First-principles data

Compound & System & Method & Remark & Result \\
\hline
SiI$_{2}$OH* → SiI$_{2}$* + OH* on Si-terminated tetragonal MoSi$_{2}$(112) & - & rev-vdW-DF2 & not checked against measurements; a pose with a barely broken bond is lower & reaction energy with each species adsorbed separately -0.18 eV \\
AlMeCl2 adsorbed on α-quartz SiO2(0001) with 9.7 geminal silanols per nm² & 0.70 intact molecules per nm² & r2SCAN+rVV10 & - & energy cost of deforming the surface to its adsorbed geometry 0.52 eV; ΔE$_{def}$ of the adsorbate 0.35 eV; interaction energy of the deformed adsorbate and surface -2.40 eV; adsorption energy contribution from nonlocal vdW correlation -0.29 eV \\
gas-phase electron-impact dissociative ionization CoOCl + e⁻ → Cl⁺ + CoO + 2e⁻ & - & CCSD(T)//ωB97X-D3(BJ) & not checked against measurements; some of this molecule's thresholds have a large triples correction & thermodynamic threshold energy at 0 K 16.93 eV \\
Mo(110) precovered with 0.5 ML O in threefold hollow sites (2×1), with 10.7 Cl/nm² then adsorbed & 1.12 nm² slab cell & r2SCAN+rVV10 & a rebuilt layer, which a real surface needn't reach; this method missed its lab check on level shifts & electronic work function 6.28 eV; shift in work function (ΔΦ) caused by the surface modification 1.10 eV \\